DFT results

When S2Si (P42/nmc) is calculated with GGA-PBEsol, the hydrogenic donor ionization energy E_D is 169.0 meV, the effective Bohr radius of a hydrogenic donor is 5.9 Å and the total (electronic + ionic) dielectric constant ε_0 for screening of a point charge is 7.3.